1. amorphous phase of InGaZnO4 (270 K/ps quench), O atom (of a hydroxyl; neighbours Ga at 1.86 Å (which has 4 O); H at 0.974 Å; 0.97 Å from the defect) at interstitial H (charge -1; as a hydroxyl; nearest metals Ga at 2.2 Å, Ga at 2.3 Å, Ga at 2.6 Å, Zn at 2.7 Å and Ga at 2.8 Å): LAK ΔSCF on r²SCAN geometries (remark: a learned potential made the glass; metals trap two of the electrons, and in HSE06 such forms are almost never as stable as charge +1; includes a lasting rearrangement of the glass; without the cell's charged background, about 0.2 eV higher per unit of positive charge) ΔEB(O 1s) with respect to the pristine-film O average 1.18 eV